## monoclinic KFeO(CO$_3$) in No. 14
r²SCAN+U results
density: 3.15 g/cm³

## AgCu2SbO4 in C2/c
r²SCAN+rVV10 results
formation energy: -0.9 eV/atom

## monoclinic Fe$_2$Pt$_3$Si in No. 12
DFT (r2SCAN) results
volume: 14 Å³/atom

## Ba4CoFeN4 in Cm
DFT (r2SCAN) results
density: 5.76 g/cm³
energy above competing phases: 78 meV/atom
cohesive energy: 4.28 eV/atom

## orthorhombic Zr$_2$SiN$_4$ in No. 65
DFT (r2SCAN) results
volume: 12 Å³/atom

## trigonal Sr$_2$Gd$_2$O$_5$ in No. 164
DFT (r2SCAN) results
volume: 16 Å³/atom

## monoclinic Sc$_2$Ti$_2$O$_7$ in No. 12
DFT (r2SCAN) results
formation energy: -3.5 eV/atom

## monoclinic La$_2$Th$_4$O$_{11}$ in No. 8
DFT (r2SCAN) results
shear modulus: 72 GPa
Young's modulus: 188 GPa

## monoclinic FeTiSnO$_6$ in No. 14
r²SCAN+U+rVV10 results
formation energy: -2.2 eV/atom

## monoclinic Re(NH$_3$)$_2$O(OH)$_2$·2H$_2$O in No. 14
r²SCAN+rVV10 results
bulk modulus: 46 GPa

## triclinic TlPr$_2$MnTe$_5$ in No. 2
DFT (r2SCAN) results
formation energy: -1.2 eV/atom

## anti-bixbyite Be$_3$P$_2$
DFT (r2SCAN) results
bulk modulus: 96 GPa